Computed values

With HSEsol+SOC, we obtain for I1 O1 Rb3 (11-20) [P63/mmc, #194] (15.4 Å film) a calculated band gap of 1.70 eV. Calculations on Al5 Co2 Ni2 Ru1 (010) [Amm2, #38] (4.0 Å film) with r²SCAN yield an electronic density of states near the Fermi level (within about 0.2 eV) of 0.623 states/eV per atom, a spin polarisation near the Fermi level of -22.01 % and a largest on-site spin moment of 1.660 μB. Calculations on zirconium on the lanthanum site in La1 O2 [Immm, #71] (1 in 10) with r²SCAN yield a ΔE_sub of 0.99 eV. Calculations on Ge1 Mg8 O16 Si3 [Pm, #6] with OFR2 yield a direction-averaged hole mass m_h (harmonic mean) of 2.187 mₑ. Calculations on As1 Ru1 Se1 (001) [P21/c, #14] (8.5 Å film) with HSE06 (remark: doubtful: a missing or small moment may come from starting with too little spin, or none) yield a work function of 4.93 eV. Calculations on Sn6SiGe3 [Imm2] with GGA-PBEsol yield a theoretical Vickers hardness (H_v, empirical model) of 3.903 GPa, a v_L (polycrystal) of 3.963 km/s, a v_t (polycrystal) of 2.187 km/s and an elastic Debye temperature θ_D of 235.0 K. Calculations on Cu1 N1 Na2 [P4/mmm, #123] with RPA@r2SCAN (remark: doubtful: the cell and its end members may not have kept one structure) yield a formation energy referenced to the Pm-3m phases of Cu3N and Na3N of -176.8 meV atom⁻¹. With r²SCAN, we obtain for iron on the copper site (site 1 of 3) in Ca3 Cu4 [R-3, #148] (1 in 16) (remark: doubtful) a ΔE_sub of 1.31 eV.